{"compound": "the reaction CH3CH2OH* → CH2CH2OH* + H* on Ru(0001) precovered with 1.3 dmpd per nm²", "system": "1.59 nm² cell, dmpd: 2,4-dimethylpentadienyl", "method": "rev-vdW-DF2", "remark": "this method missed its lab check on clean surfaces' barriers; any barrier to entering the layer is left out", "ETS − E(gas-phase reactant) [eV]": -0.05}
{"compound": "reaction Rh(acac)(cod)* → Rh(CH3C(O)CHC(CH2)O)(cod)* + H* on Rh(111) precovered with 4.5 C2H5 per nm²", "system": "1.57 nm² cell, acac: acetylacetonate, cod: 1,5-cyclooctadiene", "method": "RPBE//rev-vdW-DF2", "ETS − E(gas-phase reactant) [eV]": 3.11}
{"compound": "the reaction Mo((CH3)3CN)2(N(CH3)2)2* → Mo((CH3)3CN)2(N(CH3)2)* + N(CH3)2* on Mo(321) precovered with 16.2 B per nm²", "system": "1.67 nm² cell", "method": "rev-vdW-DF2", "remark": "this method missed its lab check on clean surfaces' barriers", "ETS − E(gas-phase reactant) [eV]": -4.01, "ETS(covered) − ETS(clean), both relative to the gas phase [eV]": 0.42}
{"compound": "N2H4* dissociating to NH2NH* + H* on Ir(111) at 2.5 Me-amd/nm²", "system": "1.61 nm² cell, Me-amd: N,N'-dimethylacetamidinate", "method": "optB88-vdW//rev-vdW-DF2", "remark": "the same calculation in rev-vdW-DF2 missed its lab check on clean surfaces' barriers; any barrier to entering the layer is left out", "ETS − E(gas-phase reactant) [eV]": -0.50}